At the SevenNet-l3i5+D3(BJ) (machine-learned potential) level, SnLi₆Si₂F₁₈ (space group P3) shows an energy of mixing from Li2SnF6 and Li2SiF6 in the P321 structure of 4.271 meV/atom.